Computed values

| Formula | Case | Method | Remark | Mean length of the stretching bonds [Å] |
|---|---|---|---|---|
| a-SiO2 (4.1 OH/nm²) | band of the Si-O stretch of OH bonded to Hf and Si (one mode per cell) at the reacting site after the step O-H* + (O)2Hf(NEtMe)2* → (O)3Hf(NEtMe)* + HNEtMe (earlier: Hf(NEtMe)4 binds at O-H and loses NEtMe as HNEtMe, then the grafted group loses NEtMe as HNEtMe to another O-H), cell area 1.5 nm² | GGA-PBEsol | one small patch, and a learned potential made the glass; the product may have lower forms | 1.665 |